Task: estimate the HSE06 ΔSCF on r2SCAN+rVV10 geometries result for a Hf atom (in C13H17HfO; bonded to O and 10 C, and to O of the surface) of the adsorbed product of the step O-H* + Hf(MeCp)2Me(OMe) → O-Hf(MeCp)2(OMe)* + CH4 on hydroxylated m-HfO2(-111) slab with 2.3 singly coordinated and 2.3 bridge-bonded OH groups per nm² of surface (surface coverage 0.76 nm⁻²) (remark: not checked against measurements; the product may have lower forms; less sure for a transition metal in a compound).
Answer: core-level Hf 4f7/2 binding-energy shift (relative to Hf bonded to O and 11 C in gaseous Hf(MeCp)2Me(OMe)) 0.64 eV

Task: estimate the PBEsol ΔSCF on r2SCAN geometries result for a nearest-neighbor V_N–Sn_Ga pair in wurtzite gallium nitride (charge 0, atom: Ga with 3 N at 1.95 to 2.07 Å, 1.8 Å from the defect) (remark: such values missed their lab check, which had only other elements).
Answer: core-level Ga 2p binding-energy shift (relative to the perfect crystal) -0.38 eV

Task: estimate the r2SCAN+rVV10 result for the reaction HfI4 → HfI3* + I* at a full inhibitor layer of trimethoxy(propyl)silane (bound by Si(nPr)(OMe)3 → SiC6H15O3* + ½ H2; 1.9 per nm²), less one molecule per cell, on bare Ru(0001) surface (supercell area of 1.57 nm²) (remark: not checked against measurements).
Answer: reaction energy (from the separated reactants to the adsorbed products) -5.09 eV

Q: What does ωB97M-V//r2SCAN+rVV10 give for H2 adsorbed on a full inhibitor layer of acetic acid (bound by AcOH + NH2* → C2H3O2* + NH3; 4.3 per nm²) on amorphous Si3N4 with 4.3 NH2 and 4.3 NH per nm² (1.16 nm² cell) (remark: r2SCAN+rVV10 missed its lab check on layers' densities and losses; one patch of a glass that a learned potential made; the slab has a lower form)?
A: The molecular adsorption energy (negative if bound) is -0.12 eV.

Q: What does ωB97M-V//PBE0-D3(BJ) give for the gas-phase reaction Si2H6 + H2O → SiH3(OH) + SiH4 (remark: not checked against measurements; the barrier from the reactants' complex may be much higher)?
A: The activation enthalpy at 298 K (one step, from separated reactants) is 158.7 kJ/mol, the Gibbs energy of activation at 298 K and 1 bar (one step, from separated reactants) is 197 kJ/mol, the Gibbs energy of activation at 500 K and 1 bar (one step, from separated reactants) is 223 kJ/mol and the Gibbs energy of activation at 700 K and 1 bar (one step, from separated reactants) is 249 kJ/mol.

Task: estimate the r2SCAN on r2SCAN+rVV10 geometries result for a surface F atom (bonded to Si of the adsorbate; 0.3 Å above the adsorbate-free surface's top heavy atom) beside reacted SiHCl3 (split into Cl2FHSi (with F from the slab, with no bond to the surface) and Cl (on Si)) on F-terminated Si(100)-(2×1) (one F per dimer atom) (surface coverage 0.85 nm⁻²) (remark: other products may be lower).
Answer: Bader charge of F (ground state) -0.85 e and Bader charge of F (with the core hole, counting its charge) -0.04 e

Q: What does harmonic transition-state theory on r2SCAN+rVV10//rev-vdW-DF2 give for the reaction CH2C(O)CHNCH2O* → CH2NCHC(CH2)O* + O* on Cu(111) (remark: the same calculation in rev-vdW-DF2 missed its lab check on barriers)?
A: The log10 of the forward rate constant in s⁻¹ (200 °C) is 4.8, the log10 of the forward rate constant in s⁻¹ (300 °C) is 6.1, the log10 of the forward rate constant in s⁻¹ (400 °C) is 7.1 and the log10 of the backward rate constant in s⁻¹ (300 °C, per site at unit coverages) is 9.4.

Q: What does r2SCAN+rVV10 give for one V atom on free-standing monolayer 1H-WS2 with one S vacancy in the upper face (where it lands from above)?
A: The Bader charge of V is 0.92 e, the Hirshfeld moment of V is 1.57 μB, the net spin moment is 1 μB, the shortest V-W distance is 2.56 Å and the shortest V-S distance is 2.71 Å.

Task: estimate the optB86b-vdW result for a 4-layer stack of InSe in AbbA BccB AbbA BccB stacking (stacking notation starts at the bottom, capitals mark anions) (remark: not checked against measurements).
Answer: mean electrostatic potential at layer 2's atoms minus layer 1's (from the bottom) 9.4 mV, mean electrostatic potential at layer 3's atoms minus layer 2's (from the bottom) 12.1 mV and mean electrostatic potential at layer 4's atoms minus layer 3's (from the bottom) -29.6 mV

Task: estimate the r2SCAN result for an In atom (bonded to 5 O; to 6 O without the defect; 3.68 Å from the defect) at an O vacancy holding two H (charge +2; as one H on metal and a hydroxyl; the missing O was bonded to 1 In, 1 Ga and 1 Zn; nearest metals Ga at 1.8 Å, Zn at 2.1 Å, In at 2.1 Å, Ga at 3.0 Å and Zn at 3.6 Å) in amorphous multicomponent oxide with In, Ga and Zn cations in a mole ratio of 2:1:1 (remark: such values missed their lab check, which had only other elements; a learned potential made the glass; includes a lasting rearrangement of the glass).
Answer: quadrupole coupling C_Q of ¹¹⁵In -221 MHz and field-gradient asymmetry η 0.70

Q: What does HSE06-D3(BJ)//r2SCAN+rVV10 with a ωB97M-V cluster correction give for the etch step (*O)SiF3 + HF(g) → *OH + SiF4(g) (HF breaking the last Si-O back bond; once the site has reacted with 1 HF) on low-quartz SiO2 (0001) surface capped with F at 9.7 atoms per nm² (in-plane cell area of 1.44 nm²) (remark: r2SCAN+rVV10 missed its lab check on barriers)?
A: The activation barrier (from the adsorbed state) is 1.21 eV, the transition-state energy (relative to the separated reactants) is 0.98 eV and the reverse barrier (from the adsorbed products) is 1.51 eV.

Q: What does rev-vdW-DF2 give for the band of the bend of CH bonded to three Si (2 modes per cell) at the reacting site before the step H* + H* → H2(g) (at an atom of a step's edge and the lower terrace's nearest (C-H and Si-H); with very narrow terraces) on hydrogen-terminated 4H-SiC(0001) surface with bilayer-high steps (simulation cell of 2.6 nm²) (remark: not checked against measurements)?
A: The infrared intensity (per cell, field normal to the surface) is 10 km/mol.